Calculated properties

We ran r2SCAN+U on Ca8TaMo15O32 (C2) and found that its net moment is 0.02 μB/atom.

We ran DFT (r2SCAN) on a (110)-oriented surface of monoclinic Rh4Ga13 (#12) (remark: perhaps lowered by a distortion) and found that its surface energy is 0.63 J/m2.

We ran hybrid DFT (HSE06) on tetragonal ScIn3S6 (#141) and found that its calculated least direct gap is 1.90 eV.

When a (10-2)-oriented surface of monoclinic ScTa3N6 (#11) is calculated with DFT (r2SCAN), the ionization energy is 5.33 eV.

When La6WO12 (R-3) is calculated with r2SCAN+rVV10, the shear modulus is 55.1 GPa and the Young's modulus is 146 GPa.

When a (13-1)-oriented surface of γ-zinc phosphate is calculated with DFT (r2SCAN), the surface energy is 0.72 J/m2.

We ran hybrid DFT (HSE06) on monoclinic CuC6N4H6 (#14) and found that its calculated least direct gap is 2.97 eV.

When PdGe2Si21O48 (C2) is calculated with DFT (r2SCAN), the energy of formation is -2.75 eV/atom.

When a (301)-oriented surface of tetragonal CoPt8 (#139) is calculated with DFT (r2SCAN), the work function is 5.55 eV.

We ran DFT (r2SCAN) on orthorhombic Y3Pt2Ge3 (#63) and found that its volume is 20.4 Å³/atom.

When orthorhombic BaMgTe2O7 (#40) is calculated with the study of doping limits (r2SCAN+rVV10, against HSE06's band edges), the n-type doping limit below the conduction-band bottom is 0.48 eV and the p-type doping limit above the valence-band top is 1.48 eV.

We ran DFT (r2SCAN) on a (210)-oriented surface of cubic Fe13Co3 (#221) and found that its surface energy is 2.68 J/m2.

When cubic PbPtS (#198) is calculated with DFT (r2SCAN), the shear modulus is 54 GPa and the Young's modulus is 140 GPa.

When a neutral O vacancy in CuRuO4 (I41md) is calculated with DFT (r2SCAN), the change of the net moment by a vacancy is 0.77 μB.

We ran r2SCAN+U on monoclinic FeAlTiO5 (#12) and found that its shear modulus is 85 GPa and its Young's modulus is 224 GPa.

When a (110)-oriented surface of tetragonal Ba2AuInO4 (#123) is calculated with r2SCAN+rVV10, the semilocal electron affinity is 2.99 eV and the semilocal ionisation energy is 4.95 eV.